Compound & System & Functional & Remark & Log10 of the prefactor of the reaction from the adsorbed state in s⁻¹ (250 °C) & Log10 of the rate constant of the reaction from the adsorbed state in s⁻¹ (250 °C) \\
\hline
β-Si3N4(0001) with 6.0 OH and 6.0 NH per nm², carrying the product of O-H* + Mo(PhEt)2 → O-Mo(PhEt)(PhEt·H)* & reaction Mo(PhEt)(PhEt·H)* + H2 → Mo(PhEt·H)(H2)* + PhEt (with the co-reactant's H-H bond parted), 1.50 nm² cell, gas at 10 Pa & transition-state theory on r2SCAN+rVV10 & not checked against measurements; a lower path may exist; from a constrained structure, not a true saddle; the products lie above the transition state; the reference surface relaxed to a lower form; the slab has a lower form; the surface rearranged as it relaxed; with estimated vibrations & 10.8 & 0.4 \\
bare tungsten(110) & reaction [C3H4F3S]* + Hf(NMe2)4 → NMe2* + [C3H4F3S]Hf(NMe2)3 (Hf(NMe2)4 = tetrakis(dimethylamido)hafnium) at a full inhibitor layer of CF3C2H4SH (bound by CF3C2H4SH → C3H4SF3* + ½ H2; 6.1 per nm²), less one molecule per cell,, 1.48 nm² supercell, gas pressure 10 Pa & transition-state theory on r2SCAN+rVV10 & not checked against measurements; an inhibitor lifts off the surface, over an unknown barrier; from a constrained structure, not a true saddle; the reference layer relaxed to a lower form; with estimated vibrations & 8.5 & -58.3 \\
amorphous MoO3 with 4.1 OH per nm² (a model of molybdenum's native oxide) & reaction Ru(EtCp)2 → C14H17Ru* + H* (by C-H scission; Ru(EtCp)2 = bis(ethylcyclopentadienyl)ruthenium) at a full inhibitor layer of pyridine (bound by pyridine → C5H4N* + H*; 2.0 per nm²), 1.46 nm² cell, gas at 10 Pa & transition-state theory on r2SCAN+rVV10 & not checked against measurements; a higher saddle may lie on the way; a structure isn't fully relaxed; from a constrained structure, not a true saddle; its electronic state is in doubt; one patch of a glass that a learned potential made; with estimated vibrations & 13.6 & -22.3 \\
clean TiN(100) & reaction [C4H9S]* + MoO2(acac)2 → acac* + [C4H9S]MoO2(acac) (MoO2(acac)2 = bis(acetylacetonato)dioxomolybdenum) at a full inhibitor layer of butanethiol (bound by BuSH → C4H9S* + ½ H2; 5.6 per nm²), 1.78 nm² supercell, gas pressure 10 Pa & transition-state theory on r2SCAN+rVV10 & not checked against measurements; from a constrained structure, not a true saddle; its electronic state is in doubt; the reference layer relaxed to a lower form; with estimated vibrations & 9.0 & -50.2 \\